Calculated properties

We ran r2SCAN+rVV10 on monoclinic As5 In6 P1 (Cm, monoclinic) (remark: doubtful: it includes the strain energy of another functional's geometry) and found that its formation energy per atom is -0.35 eV per atom.
We ran GGA-PBE on PdNi5Sn2 (Pmm2) and found that its formation energy per atom is -0.21 eV per atom.
When GaInSiGeO7 (P1) is calculated with DFT-LDA (remark: doubtful: it includes the strain energy of another functional's geometry), the formation energy per atom is -2.31 eV per atom.
We ran PET-OMat-S (machine-learned potential) on AgTlSe2 (R-3m) and found that its formation energy per atom is -0.14 eV per atom.
When rhombohedral Mg1 O3 Pb1 (R3c, rhombohedral) is calculated with MACE-MPA-0 (machine-learned potential), the formation energy per atom is -1.76 eV per atom.
We ran GGA-PBEsol on LuLaIr6B4 (P6/mmm) (remark: doubtful: it includes the strain energy of another functional's geometry) and found that its formation energy per atom is -0.63 eV per atom.
When SiC (Cm) is calculated with GGA-PBE, the formation energy per atom is 0.44 eV per atom. In experiments on SiC (phase not stated), the formation enthalpy is -65.3 kJ/mol (298 K).
We ran MACE-MPA-0 (machine-learned potential) on InGaPSb (R3m) and found that its formation energy per atom is -0.21 eV per atom.
When Zr6CN3 (R3) is calculated with DFT-LDA, the formation energy per atom is -1.56 eV per atom.
When Sc3NiBC3 (Cm) is calculated with r²SCAN (remark: doubtful: it includes the strain energy of another functional's geometry), the formation energy per atom is -0.57 eV per atom.
When trigonal Mg1 Te2 Zn1 (P3m1, trigonal) is calculated with GGA-PBEsol, the formation energy per atom is -0.59 eV per atom.
When trigonal C3 Ge1 Si4 (P3m1, trigonal) is calculated with MACE-MPA-0 (machine-learned potential) (remark: doubtful: it includes the strain energy of another functional's geometry), the formation energy per atom is 0.01 eV per atom.
We ran MACE-MPA-0 (machine-learned potential) on AgHgAsS3 (Cc) and found that its formation energy per atom is -0.12 eV per atom.
When rock-salt CdTe (Fm-3m, cubic) is calculated with GGA-PBEsol, the formation energy per atom is -0.26 eV per atom. When CdTe (cubic, F-43m) is measured, the formation enthalpy is -100.8 kJ/mol (298 K).
When rhombohedral Co14 Cr3 Gd2 (R-3m, rhombohedral) is calculated with PBE+U, the formation energy per atom is -0.01 eV per atom.
We ran GGA-PBEsol on Zr5Al2C3 (R-3m) and found that its formation energy per atom is -0.77 eV per atom.